Calculations on the reaction Ru(tmm)(CO)3 → Ru(tmm)(CO)2* + CO* (Ru(tmm)(CO)3 = tricarbonyl(trimethylenemethane)ruthenium) at a full inhibitor layer of imidazole (bound by imidazole → C3H3N2* + ½ H2; 4.4 per nm²), less one molecule per cell, on clean Ru(0001) (1.57 nm² periodic slab model) with r²SCAN+rVV10 (remark: not checked against measurements; the inhibitors move aside, over an unknown barrier) yield a reaction energy before product desorption, relative to the separated reactants of -0.54 eV.
Calculations on the reaction Ge-H* + Si3H8 → Ge-SiH2(SiH3)* + SiH4 on H/Si0.5Ge0.5(100)-(2×1) (two H per dimer, one on each atom) (1.22 nm² periodic slab model) with optB88-vdW//r²SCAN+rVV10 (remark: not checked against measurements; one random arrangement of the alloy) yield a reaction energy before product desorption, relative to the separated reactants of -0.86 eV, a ΔE_r for non-interacting reactants going to non-interacting products of -0.64 eV and a byproduct desorption energy, E_des of 0.22 eV.
With transition-state theory on ωB97M-V//r²SCAN+rVV10, we obtain for the reaction [C4H9O3P]H* + Hf(OtBu)4 → [C4H9O3P]Hf(OtBu)3* + tBuOH (Hf(OtBu)4 = tetrakis(tert-butoxo)hafnium) at a full inhibitor layer of butylphosphonic acid (bound by BuPO3H2 + OH* → PC4H10O3* + H2O; 3.4 per nm²), less one molecule per cell, on amorphous SiO2 surface with an OH density of 4.1 nm⁻² (in-plane cell area 1.45 nm², pressure of the gas 10 Pa) (remark: not checked against measurements; a chelated product may be lower; an upper limit; one patch of a glass that a learned potential made; the slab has a lower form; with estimated vibrations) a lg(k_des/s⁻¹) for gaseous product desorption, T = 250 °C of 12.6.
Calculations on the reaction [C5H4N]* + Mo(cht)(CO)3 → [C5H4N]Mo(cht)(CO)2* + CO (Mo(cht)(CO)3 = tricarbonyl(cycloheptatriene)molybdenum) at a full inhibitor layer of pyridine (bound by pyridine → C5H4N* + ½ H2; 4.5 per nm²), less one molecule per cell, on clean TiN(100) (in-plane cell area 1.78 nm², pressure of the gas 10 Pa) with transition-state theory on optB88-vdW//r²SCAN+rVV10 (remark: not checked against measurements; a spectator ligand has slipped on or left its metal; its electronic state is in doubt; with estimated vibrations) yield a log10 of the net rate per site in s⁻¹ at 150 °C, for this reaction in the absence of competing ones of -27.7, a log10 of the net rate per site in s⁻¹ at 250 °C, for this reaction in the absence of competing ones of -23.1 and a log10 of the net rate per site in s⁻¹ at 350 °C, for this reaction in the absence of competing ones of -19.9.
Calculations on the reaction Ge-H* + HfCl4 → Ge-Cl* + HfHCl3 on Ge(100) (2×1) reconstructed surface with every dimer atom capped by one H (1.28 nm² periodic slab model) with ωB97M-V//r²SCAN+rVV10 (remark: r2SCAN+rVV10 missed its lab check on barriers) yield a surface reaction barrier starting from the adsorbed state of 1.38 eV and an apparent activation energy relative to the separated reactants of 0.71 eV.
Calculations on the reaction O-H* + SiCl4 → O-SiCl3* + HCl on amorphous HfO2 surface with an OH density of 6.7 nm⁻² (in-plane cell area 1.19 nm², pressure of the gas 10 Pa) with transition-state theory on r²SCAN+rVV10 (remark: this method missed its lab check on sticking probabilities; a lower path may exist; an adduct forms first, over the path's highest saddle; one patch of a glass that a learned potential made; the saddle may be that of another motion) yield an E_a(from adsorbed state, 250 °C) in the Arrhenius rate law of 0.76 eV, a log10 of the pre-exponential factor for the reaction from the adsorbed state in s⁻¹ at 250 °C of 14.3, a decadic logarithm of the rate coefficient in s⁻¹ for reaction out of the adsorbed state at 250 °C of 6.9, a log10 of the rate constant of the reverse reaction in s⁻¹ at 250 °C of 6.2 and a log10 of the reaction probability per impingement at T = 250 °C of -3.2.
With optB88-vdW//r²SCAN+rVV10, we obtain for the reaction HfCl4 → HfCl3* + Cl* at a full inhibitor layer of (dimethylamino)trimethylsilane (bound by SiMe3(NMe2) → SiC5H14N* + H*; 2.7 per nm²), less one molecule per cell, on clean CoSi2(111) terminated by a Si-Co-Si trilayer (1.10 nm² periodic slab model) (remark: not checked against measurements) a reaction energy before product desorption, relative to the separated reactants of -0.86 eV.
Calculations on MoCl5 adsorbed on a full inhibitor layer of (dimethylamino)dimethyl(3,3,3-trifluoropropyl)silane (bound by SiMe2(C2H4CF3)(NMe2) + H* → SiC5H10F3* + C2H7N; 1.8 per nm²) on amorphous Al2O3 surface with an OH density of 7.2 nm⁻² (in-plane cell area 1.11 nm², pressure of the gas 10 Pa) with transition-state theory on r²SCAN+rVV10 (remark: not checked against measurements; one patch of a glass that a learned potential made; the slab has a lower form; with estimated vibrations) yield a common logarithm of the fraction of sites occupied by the intact molecule at equilibrium at 400 °C, disregarding reactions of -9.2.
With transition-state theory on optB88-vdW//r²SCAN+rVV10, we obtain for the reaction [C4H9S]* + Hf(NMe2)4 → NMe2* + [C4H9S]Hf(NMe2)3 (Hf(NMe2)4 = tetrakis(dimethylamido)hafnium) at a full inhibitor layer of butanethiol (bound by BuSH + OH* → C4H9S* + H2O; 5.8 per nm²) on hexagonal-phase La2O3(0001) hydroxylated to 10.0 OH groups/nm² (in-plane cell area 1.20 nm², pressure of the gas 10 Pa) (remark: not checked against measurements; from a constrained structure, not a true saddle; the slab has a lower form; the surface has many forms, and lower ones may exist; with estimated vibrations) an E_a(from adsorbed state, 250 °C) in the Arrhenius rate law of 9.95 eV, a decadic logarithm of the rate coefficient in s⁻¹ for reaction out of the adsorbed state at 250 °C of -88.6 and a log10 of the reaction probability per impingement at T = 250 °C of -100.6.
With transition-state theory on HSE06-D3(BJ)//r²SCAN+rVV10, we obtain for MoOCl4 adsorbed on Si(110), with one H on each top Si atom (1.25 nm² cell) (remark: not checked against measurements; an electron probably moves on adsorption; its electronic state is in doubt) an Arrhenius activation energy E_a,des for desorption of the intact molecule, T = 250 °C of 0.61 eV, a log10[k_des,mol (s⁻¹)] at 150 °C of 9.1, a log10[k_des,mol (s⁻¹)] at 250 °C of 10.5, a log10[k_des,mol (s⁻¹)] at 350 °C of 11.5 and a log10[k_des,mol (s⁻¹)] at 450 °C of 12.1.
Calculations on the reaction [C6H5N]H* + Y(MeCp)3 → [C6H5N]Y(MeCp)2* + MeCpH (Y(MeCp)3 = tris(methylcyclopentadienyl)yttrium) at a full inhibitor layer of aniline (bound by aniline → C6H6N* + ½ H2; 2.7 per nm²) on clean W(110) (1.48 nm² periodic slab model) with r²SCAN+rVV10 (remark: not checked against measurements) yield an apparent activation energy relative to the separated reactants of 0.91 eV, a surface reaction barrier starting from the adsorbed state of 2.00 eV, a reaction energy before product desorption, relative to the separated reactants of 0.06 eV and a ΔE_r for non-interacting reactants going to non-interacting products of 0.84 eV.
Calculations on the reaction Ru(EtCp)2 → C14H17Ru* + H* (by C-H scission, on the surface's metal atoms; Ru(EtCp)2 = bis(ethylcyclopentadienyl)ruthenium) on bare W2N(001) (tetragonal, β-Mo2N-type) (in-plane cell area 1.46 nm², pressure of the gas 10 Pa) with transition-state theory on r²SCAN+rVV10 (remark: this method missed its lab check on sticking probabilities; crowded by its periodic images; its electronic state is in doubt; the slab has a lower form) yield a log10 of the rate constant of the reverse reaction in s⁻¹ at 250 °C of 6.0.
Calculations on the reaction [C2H3O2]* + MoO2Cl2 → Cl* + [C2H3O2]MoO2Cl* at a full inhibitor layer of acetic acid (bound by AcOH + OH* → C2H3O2* + H2O; 4.1 per nm²) on amorphous MoO3 with 4.1 OH per nm² (a model of molybdenum's native oxide) (1.46 nm² cell) with r²SCAN+rVV10 (remark: not checked against measurements; a structure isn't fully relaxed; from a constrained structure, not a true saddle; one patch of a glass that a learned potential made; the reference layer relaxed to a lower form) yield an apparent activation energy relative to the separated reactants of -0.10 eV and a surface reaction barrier starting from the adsorbed state of 0.68 eV.
With r²SCAN+rVV10, we obtain for H2O adsorbed on a full inhibitor layer of (dimethylamino)trimethylsilane (bound by SiMe3(NMe2) + H* → SiC3H9* + C2H7N; 2.8 per nm²) on OH-terminated wz-CoO(0001), 5.7 bridge-bonded OH per nm², a model for cobalt's native oxide (1.40 nm² periodic slab model) (remark: includes a rearrangement of the surface) a nearest-neighbour distance from the molecule's O to surface Co of 2.02 Å, a nearest-neighbour distance from the molecule's H to surface O of 1.61 Å, a maximum relative elongation of the molecule's O–H bonds on adsorption of 5 % and an adsorbate net charge from Bader analysis of 0.00 e.
Calculations on the reaction O-H* + Ru(cymene)(chd) → O-Ru(chd)(cymene·H)* (Ru(cymene)(chd) = (1,3-cyclohexadiene)(p-cymene)ruthenium) on hydroxylated m-ZrO2(-111) with 4.5 bridging OH/nm² (1.33 nm² periodic slab model) with rev-vdW-DF2//r²SCAN+rVV10 (remark: r2SCAN+rVV10 missed its lab check on barriers; a lower path may exist) yield a surface reaction barrier starting from the adsorbed state of 1.60 eV and an apparent activation energy relative to the separated reactants of 0.65 eV.
With transition-state theory on rev-vdW-DF2//r²SCAN+rVV10, we obtain for the reaction Ru(tmm)(CO)3 → C7H5O3Ru* + H* (by C-H scission; Ru(tmm)(CO)3 = tricarbonyl(trimethylenemethane)ruthenium) at a full inhibitor layer of butylphosphonic acid (bound by BuPO3H2 → PC4H10O3* + ½ H2; 5.4 per nm²), less one molecule per cell, on clean Co(0001) (in-plane cell area 1.47 nm², pressure of the gas 10 Pa) (remark: not checked against measurements; an unconfirmed saddle; assumes that the H is carried off; the inhibitors move aside, over an unknown barrier; the top may be a constrained point on the way into the layer; with estimated vibrations) a log10 of the net rate per site in s⁻¹ at 150 °C, for this reaction in the absence of competing ones of -24.5, a log10 of the net rate per site in s⁻¹ at 250 °C, for this reaction in the absence of competing ones of -20.1 and a log10 of the net rate per site in s⁻¹ at 350 °C, for this reaction in the absence of competing ones of -17.1.
With transition-state theory on rev-vdW-DF2//r²SCAN+rVV10, we obtain for the reaction MoCl5 → MoCl4* + Cl* at a full inhibitor layer of ethanol (bound by EtOH → C2H5O* + H*; 5.1 per nm²) on bare C54 TiSi2(001) surface (in-plane cell area 1.57 nm², pressure of the gas 10 Pa) (remark: not checked against measurements; from a constrained structure, not a true saddle; the inhibitors move aside, over an unknown barrier; the slab has a lower form; the top may be a constrained point on the way into the layer; with estimated vibrations) a log10 of the rate constant of the reverse reaction in s⁻¹ at 400 °C of 4.5.
Calculations on HfCl4 adsorbed on a full inhibitor layer of butylphosphonic acid (bound by BuPO3H2 → PC4H10O3* + ½ H2; 5.2 per nm²), less one molecule per cell, on bare c-TaN(100) (distorted) (1.54 nm² periodic slab model) with transition-state theory on rev-vdW-DF2//r²SCAN+rVV10 (remark: not checked against measurements; its electronic state is in doubt; the adsorbed precursor has a lower state, perhaps behind a barrier; the ideal slab's distortion is peculiar to this cell; the reference layer relaxed to a lower form; with estimated vibrations) yield an Arrhenius activation energy E_a,des for desorption of the intact molecule, T = 250 °C of 0.36 eV, a log10[k_des,mol (s⁻¹)] at 150 °C of 12.1 and a log10[k_des,mol (s⁻¹)] at 250 °C of 13.0.
With optB88-vdW//r²SCAN+rVV10, we obtain for the reaction O-[C3H9Si]* + Hf(NMe2)4 → O-Hf(NMe2)3* + [C3H9Si]NMe2 (Hf(NMe2)4 = tetrakis(dimethylamido)hafnium) at a full inhibitor layer of (dimethylamino)trimethylsilane (bound by SiMe3(NMe2) + H* → SiC3H9* + C2H7N; 2.8 per nm²), less one molecule per cell, on (0001)-oriented wurtzite ZnO with a hydroxyl-terminated surface carrying 5.6 bridged OH groups/nm² (1.44 nm² periodic slab model) (remark: not checked against measurements; the polar slab has an unscreened field) a reaction energy before product desorption, relative to the separated reactants of -0.61 eV and a ΔE_r for non-interacting reactants going to non-interacting products of -1.25 eV.
Calculations on the reaction O-[C5H13O2Si]* + MoCl5 → O-MoCl4* + [C5H13O2Si]Cl at a full inhibitor layer of trimethoxy(propyl)silane (bound by Si(nPr)(OMe)3 + H* → SiC5H13O2* + CH4O; 1.6 per nm²) on amorphous Ta2O5 surface with an OH density of 4.7 nm⁻² (1.27 nm² periodic slab model) with r²SCAN+rVV10 (remark: an unconfirmed saddle; one patch of a glass that a learned potential made; the slab has a lower form) yield a transition-state Bader charge of the reacting O atom of -1.08 e, a transition-state Bader charge of the reacting Si atom of 3.10 e, a transition-state Bader charge of the reacting Mo atom of 2.22 e and a transition-state Bader charge of the reacting Cl atom of -0.67 e.
With rev-vdW-DF2//r²SCAN+rVV10, we obtain for the reaction TiBr4 → TiBr3* + Br* at a full inhibitor layer of aniline (bound by aniline → C6H6N* + ½ H2; 5.4 per nm²), less one molecule per cell, on clean Cu(111) (1.48 nm² periodic slab model) (remark: not checked against measurements; includes a rearrangement of the surface; the inhibitors move aside, over an unknown barrier) a reaction energy before product desorption, relative to the separated reactants of -0.06 eV.
Calculations on the reaction MoCl5 → MoCl4* + Cl* at a full inhibitor layer of butanethiol (bound by BuSH → C4H9S* + ½ H2; 5.4 per nm²) on clean Pt(111) (1.67 nm² periodic slab model) with r²SCAN+rVV10 (remark: an unconfirmed saddle; includes a rearrangement of the surface; the inhibitors move aside, over an unknown barrier) yield a TS bond length of the reacting Mo–Cl pair of 3.24 Å, a TS bond length of the reacting Mo–Pt pair of 2.70 Å and a TS bond length of the reacting Cl–Pt pair of 2.32 Å.
With optB88-vdW//r²SCAN+rVV10, we obtain for the reaction Ru(EtCp)* + H2 → RuH(EtCp)* + H* (with that H on an atom that held the fragment) on β-Si3N4(0001) with 6.0 OH and 6.0 NH per nm², carrying the product of O-H* + Ru(EtCp)(NC4H4) → O-Ru(EtCp)* + pyrrole (1.50 nm² periodic slab model) (remark: not checked against measurements; the slab has a lower form) a surface reaction barrier starting from the adsorbed state of 1.12 eV, an apparent activation energy relative to the separated reactants of 0.60 eV and a reaction energy before product desorption, relative to the separated reactants of -0.02 eV.
Calculations on the reaction O-H* + MoO2Cl2 → O-MoOCl2(OH)* on GaN(0001) with 75% of the surface Ga atoms bearing OH and 25% bearing H2O (1.05 nm² periodic slab model) with rev-vdW-DF2//r²SCAN+rVV10 (remark: r2SCAN+rVV10 missed its lab check on barriers; includes a rearrangement of the surface; other bonds change too; the polar slab has an unscreened field; the slab has a lower form) yield a surface reaction barrier starting from the adsorbed state of 0.67 eV.